DFT results

Sn3Se4 (space group P2_1/c, no. 14); rVV10; bulk modulus 35 GPa
Sc2PdCu (space group Fm-3m); PET-OMAD-S (machine-learned potential); bulk modulus 104 GPa
Hf3Ru4Al (space group R-3m, no. 166); DFT-HSE06; bulk modulus 217 GPa
CaMgAl4 (space group F-43m, no. 216); DFT-PBEsol; bulk modulus 61 GPa
Cs3CrO8 (space group I-42m); SevenNet-0+D3(BJ) (machine-learned potential); bulk modulus 26 GPa
1T-TaS2 (space group P-3m1, no. 164); BEEF-vdW; bulk modulus 32 GPa
Ta6MoW4Ir (space group Imm2); SevenNet-l3i5 (machine-learned potential); bulk modulus 256 GPa
Cs2RuF6 (space group P-3m1, no. 164); CHGNet 0.3.0 (machine-learned potential); bulk modulus 17 GPa
C20H12As4S4 (space group C2/c, no. 15); rVV10; bulk modulus 11 GPa
PtNi6Cu (space group P4/mmm, no. 123); DFT-r2SCAN; bulk modulus 213 GPa
Ca2YTe3 (space group P-3m1, no. 164); MACE-MPA-0 (machine-learned potential); bulk modulus 41 GPa
TiTaIrRu5 (space group Pmm2, no. 25); DFT-PBEsol; bulk modulus 297 GPa
HfZrIr2Co2In2 (space group P-4m2, no. 115); MACE-MPA-0 (machine-learned potential); bulk modulus 171 GPa
Sc4WMn5 (space group P4/mmm, no. 123); DFT-PBEsol; bulk modulus 116 GPa
PdNi6In3Sn2 (space group P-3m1, no. 164); SevenNet-l3i5 (machine-learned potential); bulk modulus 122 GPa
W4Fe (space group I4/m, no. 87); MACE-MPA-0 (machine-learned potential); bulk modulus 284 GPa